First-principles data

According to PET-OMat-S (machine-learned potential), Pd5Ag3 (Cmmm, #65) has a lowest zone-center optical phonon frequency (negative if imaginary) of 80.53 1/cm.
At the LDA level, AlGeO3 (P-31m, #162) (at 5 GPa) shows a calculated energy gap of 3.70 eV.
At the r²SCAN+D3(BJ) level, Cd2Al2O5 (Ima2, #46) shows a lowest zone-center optical phonon frequency (negative if imaginary) of -83.04 1/cm, a one-third of the trace of the high-frequency dielectric tensor of 3.850 and a n∞ (orientational average) of 1.962.
At the SG4 level, WTiAl10 (P312) shows an atomic volume of 15.5 Å³ per atom.
At the PBEsol+DMFT level, ScMnAsO (P4/nmm, #129) shows a largest long-lived d-shell local moment in the paramagnetic state of 3.186 μ_B and a maximum equal-time d-shell moment of 3.433 μ_B.
According to r²SCAN+D3(BJ), Pt4S2Se5Te (P3m1) has a lowest zone-center optical phonon frequency (negative if imaginary) of 20.43 1/cm.
At the PBEsol level, KFe2IO6 (R3, #146) shows a lowest zone-center optical phonon frequency (negative if imaginary) of 111.7 1/cm.
According to optPBE-vdW, KNa2P (Fm-3m, #225) has a lowest zone-center optical phonon frequency (negative if imaginary) of 128.2 1/cm.
At the HSE06 level, Ba2NH (R3m, #160) shows a cell length a of 3.936 angstrom, a unit cell dimension c of 21.07 angstrom, a density of 5.104 g/cm^3 and a mean nearest-neighbor separation of 2.791 angstrom.
According to MACE-MPA-0 (machine-learned potential), Pt7Ni (Fm-3m, #225) ((001) biaxial strain, ε = -1%) has a strain energy per atom of 2.183 meV/atom and a ⟨σ∥⟩ (tension positive) of -2.373 GPa.
At the r²SCAN+SOC level, SrCaCu2Ga2 (P-3m1, #164) shows a calculated energy gap of 0.00 eV.
At the PBEsol level, zinc-blende CdSe ((110) biaxial strain, ε = +2.4%) shows a strain energy per atom of 7.769 meV/atom and a ⟨σ∥⟩ (tension positive) of 1.857 GPa.
According to r²SCAN+rVV10, HfSSe (P21/m, #11) has a lowest zone-center optical phonon frequency (negative if imaginary) of 59.17 1/cm.
At the PBEsol level, MgBe4S2Se3 (R3m, #160) shows an average electron effective mass of 0.38 m₀.
At the TPSSh level, Ga2SbAs (Cm) (remark: doubtful: it includes the strain energy of another functional's geometry) shows a mixing energy relative to GaAs and GaSb in the P63mc structure of 32.80 meV/atom.
According to r2SCAN, CsTlO2 (R-3m, #166) ((0001) biaxial strain, ε = -2.25%) has a strain energy per atom of 11.11 meV/atom and a ⟨σ∥⟩ (tension positive) of -4.491 GPa.
According to r2SCAN, CdHgZn2Te4 (P3m1, #156) has an average electron effective mass of 0.07 m₀.
According to r2SCAN, In2BAs2Sb (Imm2) has a lowest zone-center optical phonon frequency (negative if imaginary) of 54.94 1/cm, a directionally averaged lattice thermal conductivity κL at room temperature of 16.43 W/m-K and a mean phonon thermal conductivity κph at room temperature, excluding phonon-isotope scattering of 16.56 W/m-K.
According to TM, SrCaSSe (R3m, #160) has an atomic volume of 26.5 Å³ per atom.
According to HSE06, LaCoP (I41md) (-0.8% biaxial strain in the (001) plane) (remark: without LO-TO splitting) has a highest phonon wavenumber at q = 0 (without LO–TO splitting) of 316 1/cm.
According to r2SCAN, MgCd3Hg2S6 (P3m1, #156) (remark: without LO-TO splitting) has a highest phonon wavenumber at q = 0 (without LO–TO splitting) of 365 1/cm.
According to HSE06, La2Ni2O3N (Fmmm, #69) has a mean density of states in a window of roughly ±0.2 eV centred on EF of 0.082 states/eV per atom, a spin polarization near the Fermi level of 77.75 % and a maximum local spin moment of 0.648 μ_B.
At the PBEsol level, ScInZr2O4 (Cmmm, #65) shows an atomic volume of 12.8 Å³ per atom.
At the PBEsol level, Pt3Pd5 (R-3m, #166) shows a bulk elastic modulus of 237 GPa.
At the r²SCAN-L level, CuZrSe2 (P-3m1, #164) shows a mean density of states in a window of roughly ±0.2 eV centred on EF of 0.455 states/eV per atom and a mean Fermi speed of 4.797 10⁵ m/s.
According to PBEsol, SbAsN6 (R3) (+1.5% uniaxial strain along [11-20]) has a lowest zone-center optical phonon frequency (negative if imaginary) of 119.8 1/cm.
According to vdW-DF2, YIn2Al (P4/mmm, #123) has a modulus of rigidity (Hill average) of 20.48 GPa, a polycrystalline Young's modulus (Hill) of 53.18 GPa, an elastic stiffness constant C11 of 71.05 GPa, an elastic stiffness constant C12 of 29.02 GPa, an elastic stiffness constant C13 of 31.51 GPa and an elastic stiffness constant C33 of 68.85 GPa.
At the PBEsol level, BeHg2ZnS4 (P3m1) shows an average electron effective mass of 0.08 m₀.
According to r2SCAN, Ti3Ni2Ga (P4/mmm, #123) has a cell length a of 2.880 angstrom, a unit cell dimension c of 10.20 angstrom, a density of 6.487 g/cm^3, a mean nearest-neighbor separation of 2.608 angstrom and a Ga–neighbour distance averaged over the 12 closest atoms of 2.822 angstrom.
According to LDA+U, Au2HgSiTe4 (I-42m, #121) has an atomic volume of 29.6 Å³ per atom.
According to vdW-DF-cx, La2HfZrN2O4 (C2, #5) has an atomic volume of 14.0 Å³ per atom.
According to MACE-MPA-0 (machine-learned potential), LaY3Ag2 (P4/mmm, #123) has an elastic stiffness constant C44 of 29.46 GPa, an isotropic Poisson ratio (VRH) of 0.265, a polycrystalline P-wave velocity of 3.495 km/s, a transverse acoustic velocity vT in polycrystalline form of 1.975 km/s and a Debye temperature derived from elastic moduli of 215.8 K.